Computed values

wurtzite ZnS, +0.8% axial strain in the [11-20] direction; Stillinger-Weber (force field); elastic strain energy 0.234 meV atom⁻¹; applied uniaxial stress (σ > 0 for tension) 0.432 GPa
SrCu2Sb2 (space group P4/nmm), -1% biaxial strain in the (001) plane; PET-OMAD-S (machine-learned potential); elastic strain energy 1.403 meV atom⁻¹; half-trace of the in-plane stress tensor (compression negative) -1.073 GPa
Al2PSb (space group P-4m2), +2.4% uniaxial strain along [100], other dimensions held; DFT (PBE); elastic strain energy 4.943 meV atom⁻¹; applied uniaxial stress (σ > 0 for tension) 2.686 GPa
monoclinic Al₂PAs (space group Pm, monoclinic), +0.8% axial strain in the [010] direction; PET-OMat-S+D3(BJ) (machine-learned potential); elastic strain energy 0.494 meV atom⁻¹; applied uniaxial stress (σ > 0 for tension) 0.908 GPa